DFT results

Q: What does DFT-PBE give for trigonal ordered In0.5Ga0.5As (No. 156)?
A: The lattice constant a is 4.208 Å, the lattice constant c is 6.951 Å, the density is 5.209 g/cm³, the mean distance to the nearest neighbour is 2.541 Å and the mean distance from In to its 4 nearest neighbours is 2.639 Å.

Q: What does rVV10 give for a two-dimensional crystal of rhombohedral GeBiInTe4 (No. 160) (1 monolayer) (remark: doubtful)?
A: The ionization potential is 5.12 eV.

Q: What does r2SCAN+D3(BJ) give for a sheet of AlCl3 (C2/m) (1 layer)?
A: The mean electron mass is 1.29 electron masses.

Task: estimate the BLYP result for hexagonal ordered Sn0.25Si0.25Ge0.5 (No. 186) (remark: doubtful).
Answer: density of states within about 0.2 eV of the Fermi level 0.029 states/eV per atom

Task: estimate the HSEsol result for the (100) face of tetragonal Ga2AlAs3 (gallium aluminum arsenide) (No. 119) (t_film = 6.1 Å).
Answer: electron affinity 4.71 eV

Task: estimate the BLYP result for a Zn-for-La substitution (ZnLa) in rhombohedral LaBa2SbO6 (No. 148) (1 in every 4 substituted) (remark: doubtful: it includes the strain energy of another functional's geometry).
Answer: substitution energy 7.44 eV

Q: What does rSCAN give for trigonal MgCd2ZnS4 (magnesium cadmium zinc sulfide) (No. 156)?
A: The calculated widest gap near the Fermi level is 1.988 eV and the calculated gap between filled and empty levels is 1.988 eV.

Q: What does DFT-PBEsol give for Sc2YInO6 (R3)?
A: The transverse speed of sound in a polycrystal is 3.634 km/s and the elastic Debye temperature is 522.5 K.

Task: estimate the DFT-PBEsol result for the (100) face of tetragonal In2AlAs3 (indium aluminum arsenide) (No. 119) (t_film = 6.3 Å).
Answer: ionization potential 5.00 eV

Task: estimate the DFT-PBEsol result for the (100) face of tetragonal LaPd2Sb2 (lanthanum palladium antimonide) (No. 129) (t_film = 4.6 Å).
Answer: mean distance to the nearest neighbour 2.704 Å, distance between the film's outermost nuclei 3.084 Å and shortest distance between two atoms 2.649 Å

Task: estimate the DFT-PBEsol result for orthorhombic Ag3PS4(100) surface (No. 31) (t_film = 11.3 Å).
Answer: mean distance to the nearest neighbour 2.204 Å, distance between the film's outermost nuclei 11.03 Å and shortest distance between two atoms 2.023 Å

Q: What does PW91 give for a B-for-N substitution (BN) in cubic ZrN (12.5% B-doped) (remark: doubtful)?
A: The density of states within about 0.4 eV of the Fermi level is 0.305 states/eV per atom.

Task: estimate the DFT-PBEsol result for rhombohedral ordered AlP0.6As0.4(11-20) surface (No. 160) (t_film = 5.9 Å).
Answer: surface energy 0.96 J/m²

Q: What does r2SCAN+D3(BJ) give for the neutral S vacancy (VS) (site 2 of 4) in orthorhombic ordered Mo0.75W0.25S2 (No. 44) (24-atom supercell, referenced to the pure elements)?
A: The defect formation energy is 3.40 eV.

Q: What does DFT-r2SCAN give for a neutral Ti vacancy in TiB (Pnma) (32-atom cell)?
A: The density of states within about 0.4 eV of the Fermi level is 0.540 states/eV per atom.

Task: estimate the DFT-PBEsol result for the (110) face of tetragonal MoAs (molybdenum arsenide) (No. 109) (t_film = 8.2 Å).
Answer: surface energy 1.78 J/m²

Task: estimate the DFT-r2SCAN result for the (111) surface of L12 Cu3Au (Pm-3m) (4.4 Å film) (remark: doubtful: it includes the strain energy of another functional's geometry).
Answer: surface energy 1.29 J/m²

Task: estimate the DFT-PBEsol result for orthorhombic TlCsP2S6(100) surface (No. 44) (t_film = 10.6 Å).
Answer: surface energy 0.10 J/m²

Task: estimate the DFT (LDA) result for the (11-20) surface of CaAl2Si2 (P-3m1) (4.1 Å film) (remark: doubtful: it includes the strain energy of another functional's geometry).
Answer: surface energy 1.10 J/m²

Q: What does DFT (LDA) give for a (100) thin film of intermetallic Mn2Fe3 (approximately 10 Å thick, {211} in cubic notation)?
A: The work function is 4.74 eV.

Task: estimate the DFT-r2SCAN result for the (010) surface of Nb2V2CN3 (Cm) (4.6 Å film).
Answer: density of states within about 0.2 eV of the Fermi level 0.571 states/eV per atom

Q: What does DFT-PBE give for hexagonal WSiC2 (No. 186)?
A: The density of states within about 0.2 eV of the Fermi level is 0.463 states/eV per atom, the shear modulus (Hill average) is 97.01 GPa, the Young's modulus (Hill average) is 253.9 GPa, the elastic constant C11 is 387.4 GPa, the elastic constant C12 is 136.3 GPa and the elastic constant C13 is 122.5 GPa.

Q: What does DFT-HSE06 give for a neutral monovacancy (VSi) in Si (calculated in a cell of 54 atoms) (remark: doubtful: the step to a band edge, which was taken from another method's bands, may not hold here)?
A: The calculated gap between filled and empty levels is 0.170 eV.

Q: What does DFT-PBEsol give for monoclinic Al2In2N3P(010) surface (No. 8) (t_film = 7.0 Å)?
A: The ionization potential is 5.48 eV.

Task: estimate the DFT-PBEsol result for Sn2CGe (R3m).
Answer: lattice constant a 3.899 Å, lattice constant c 19.84 Å, density 6.141 g/cm³, mean distance to the nearest neighbour 2.316 Å and shortest distance between two atoms 2.197 Å

Q: What does RPBE give for orthorhombic ordered NiSi0.5Ge0.5(010) surface (No. 26) (t_film = 11.5 Å)?
A: The density of states within about 0.2 eV of the Fermi level is 0.501 states/eV per atom.

Q: What does DFT-r2SCAN give for a Cu-for-Mg substitution (CuMg) in rhombohedral MgSnSb2 (magnesium tin antimonide) (No. 160) (14.3% Cu-doped)?
A: The lattice constant a is 4.586 Å, the lattice constant c is 22.41 Å, the mean distance from the doped site to its 4 nearest neighbours is 2.530 Å and the change in volume per atom is -2.320 %.

Q: What does DFT-PBEsol give for the (10-10) face of GaN (gallium nitride) (t_film = 8.3 Å)?
A: The mean distance to the nearest neighbour is 1.874 Å, the distance between the film's outermost nuclei is 6.388 Å and the shortest distance between two atoms is 1.812 Å.

Q: What does MACE-MPA-0 (machine-learned potential) give for a sheet of HfRe2S3Se3 (remark: doubtful: the cell and its end members may not have kept one structure)?
A: The energy of mixing from HfSSe and ReSSe as such sheets is -45.69 meV/atom.

Task: estimate the DFT (LDA) result for monoclinic Hf2AsO2Cl (No. 4) (remark: doubtful: it includes the strain energy of another functional's geometry).
Answer: energy of formation -2.52 eV per atom

Task: estimate the PBE+D3(BJ) result for a two-dimensional crystal of monoclinic MoWSe2Te2 (No. 6) (number of layers: 2).
Answer: mean distance to the nearest neighbour 2.592 Å, height between the outermost atoms 10.55 Å and mean spacing of the layers 6.770 Å

Q: What does DFT (LDA) give for a (10-10) thin film of InGaAlAs3 (indium gallium aluminum arsenide) (~7 Å thick, indexed on the ordered crystal's axes, outermost As replaced by P)?
A: The calculated band gap is 1.17 eV.